First-principles data

r2SCAN predicts that Cu2CrOsO6 (space group R3) (remark: the magnetic order is undecided) has a largest site-resolved magnetic moment of 2.26 Bohr magnetons, a volume magnetization μ_0M of 0.23 T, a magnitude of the spin polarisation of the Fermi-level density of states of 99 % and an E(lowest non-FM order) − E(FM) of -18.7 meV per magnetic atom.
r2SCAN predicts that TiMn6Ge6 (space group P6/mmm) has a largest site-resolved magnetic moment of 2.43 Bohr magnetons, a volume magnetization μ_0M of 0.84 T, a magnitude of the spin polarisation of the Fermi-level density of states of 14 % and an E(lowest non-FM order) − E(FM) of 4 meV per magnetic atom.
r2SCAN gives Tl7Fe2O2Cl8 (space group P4/mmm) a largest site-resolved magnetic moment of 3.73 Bohr magnetons, a volume magnetization μ_0M of 0.00 T and an E(lowest non-FM order) − E(FM) of -50 meV per magnetic atom.
PBE gives Cs5GdS4 (space group P42/nmc) a largest site-resolved magnetic moment of 6.89 Bohr magnetons, a volume magnetization μ_0M of 0.18 T and an E(lowest non-FM order) − E(FM) of 0.0 meV per magnetic atom.
r2SCAN+U predicts that BaVF4 (space group Cmc21) has a largest site-resolved magnetic moment of 2.24 Bohr magnetons, a volume magnetization μ_0M of 0.00 T and an E(lowest non-FM order) − E(FM) of -8 meV per magnetic atom.
r2SCAN gives Cu3O4 (space group P4/m) a largest site-resolved magnetic moment of 0.44 Bohr magnetons, a volume magnetization μ_0M of 0.00 T and an E(lowest non-FM order) − E(FM) of -33 meV per magnetic atom.
PBE predicts that Ir2FeGa (space group Fm-3m) has a largest site-resolved magnetic moment of 3.15 Bohr magnetons, a volume magnetization μ_0M of 0.90 T, a magnitude of the spin polarisation of the Fermi-level density of states of 79 % and an E(lowest non-FM order) − E(FM) of 17 meV per magnetic atom.
When Co3O4 (Fd-3m) is measured, the ordered moment is 3.26 μB (spinel, for Co, 4.2 K, Co2+ on tetrahedral A sites). PBE predicts that cubic Co3O4 has a largest site-resolved magnetic moment of 2.13 Bohr magnetons, a volume magnetization μ_0M of 0.00 T and an E(lowest non-FM order) − E(FM) of -30 meV per magnetic atom.
r2SCAN predicts that NiFeOF3 (space group C2/m) has a largest site-resolved magnetic moment of 3.81 Bohr magnetons, a volume magnetization μ_0M of 0.53 T and an E(lowest non-FM order) − E(FM) of -102 meV per magnetic atom.
r2SCAN+U gives Mn2(SO4)3 (space group Pbcn) a largest site-resolved magnetic moment of 3.37 Bohr magnetons.
PBE predicts that Na5Mn6Sb4As2 (space group I4/mmm) has a largest site-resolved magnetic moment of 3.58 Bohr magnetons, a volume magnetization μ_0M of 0.00 T, a magnitude of the spin polarisation of the Fermi-level density of states of 0.0 % and an E(lowest non-FM order) − E(FM) of -319 meV per magnetic atom.
r2SCAN gives GdBiF6 (space group P21/m) a largest site-resolved magnetic moment of 6.89 Bohr magnetons, a volume magnetization μ_0M of 0.79 T and an E(lowest non-FM order) − E(FM) of 0.0 meV per magnetic atom.
r2SCAN predicts that Fe7GaN2 (space group Fm-3m) has a largest site-resolved magnetic moment of 3.18 Bohr magnetons, a volume magnetization μ_0M of 1.86 T, a magnitude of the spin polarisation of the Fermi-level density of states of 73 % and an E(lowest non-FM order) − E(FM) of 24 meV per magnetic atom.
When MnFeAs (tetragonal, P4/nmm) is measured, the ordered moment is 3.6 μB (for Mn, 290 K). PBE gives MnFeAs (space group P-62m) a largest site-resolved magnetic moment of 3.00 Bohr magnetons, a volume magnetization μ_0M of 1.32 T, a magnitude of the spin polarisation of the Fermi-level density of states of 17 % and an E(lowest non-FM order) − E(FM) of 94 meV per magnetic atom.
r2SCAN+U gives NiRuOF7 (space group C2/m) a largest site-resolved magnetic moment of 1.69 Bohr magnetons, a volume magnetization μ_0M of 0.00 T and an E(lowest non-FM order) − E(FM) of -16 meV per magnetic atom.
r2SCAN+U gives Ca3Y2Mn4O11 (space group P1) a largest site-resolved magnetic moment of 4.11 Bohr magnetons, a volume magnetization μ_0M of 0.00 T and an E(lowest non-FM order) − E(FM) of -13 meV per magnetic atom.